DFT results

When LuInW2O8 (P-3m1) is calculated with HSE06+BSE (remark: doubtful), the binding energy of the first direct exciton is 1.518 eV, the energy of the lowest optically active exciton is 3.834 eV and the refractive index at λ = 589 nm from the Bethe–Salpeter equation is 1.991.
We ran HSE06+BSE on SrO2 (C2/c) (-2.25% biaxial strain in the (001) plane, other dimensions held) and found that its binding energy of the first direct exciton is 2.451 eV, its energy of the lowest optically active exciton is 4.824 eV and its refractive index at λ = 589 nm from the Bethe–Salpeter equation is 1.847.
We ran G0W0+BSE on KLi2F3 (Immm) (under biaxial strain of +0.8% in the (010) plane) and found that its binding energy of the first direct exciton is 1.760 eV, its energy of the lowest optically active exciton is 10.05 eV and its refractive index at λ = 589 nm from the Bethe–Salpeter equation is 1.408.
We ran G0W0+BSE on magnesium cyanamide (P6_3/mmc) ([1-100]–[0001] shear strain: +2.25%) and found that its binding energy of the first direct exciton is 1.236 eV and its refractive index at λ = 589 nm from the Bethe–Salpeter equation is 1.820.
When scheelite-type barium molybdate (I4_1/a) is calculated with G0W0+BSE, the binding energy of the first direct exciton is 2.018 eV, the energy of the lowest optically active exciton is 5.067 eV and the refractive index at λ = 589 nm from the Bethe–Salpeter equation is 1.865.
When Mg5Zn2O7 (I4/mmm) (pressure: 5 GPa) is calculated with HSE06+BSE, the binding energy of the first direct exciton is 0.537 eV, the energy of the lowest optically active exciton is 5.168 eV and the refractive index at λ = 589 nm from the Bethe–Salpeter equation is 1.841.
When Cs2SnTeO6 (R3) is calculated with HSE06+BSE, the binding energy of the first direct exciton is 0.920 eV and the refractive index at λ = 589 nm from the Bethe–Salpeter equation is 1.894.
We ran HSE06+BSE on K2CaH3F (Immm) (-0.5% biaxial strain in the (001) plane) and found that its binding energy of the first direct exciton is 1.158 eV, its energy of the lowest optically active exciton is 3.354 eV and its refractive index at λ = 589 nm from the Bethe–Salpeter equation is 1.878.
We ran G0W0+BSE on NaLiHfF6 (P312) and found that its binding energy of the first direct exciton is 3.590 eV, its energy of the lowest optically active exciton is 8.961 eV and its refractive index at λ = 589 nm from the Bethe–Salpeter equation is 1.478.
We ran QSGW+BSE on cubic K2LiAlH6 (pressure: 1.5 GPa) and found that its binding energy of the first direct exciton is 0.645 eV and its refractive index at λ = 589 nm from the Bethe–Salpeter equation is 1.827.
When beryllium oxide (P4_2/mnm) (under biaxial strain of +1.2% in the (001) plane) is calculated with HSE06+BSE, the binding energy of the first direct exciton is 0.726 eV and the refractive index at λ = 589 nm from the Bethe–Salpeter equation is 1.756. In the lab, unstrained BeO (bromellite (wurtzite type), P63mc) shows a refractive index of 1.719 (at 589 nm). In the lab, unstrained BeO (wurtzite, P63mc) shows an exciton binding energy of 175 meV.
We ran HSE06+BSE on NaMgAsO4 (I-4) (pressure: 20 GPa) and found that its binding energy of the first direct exciton is 1.006 eV, its energy of the lowest optically active exciton is 5.418 eV and its refractive index at λ = 589 nm from the Bethe–Salpeter equation is 1.740.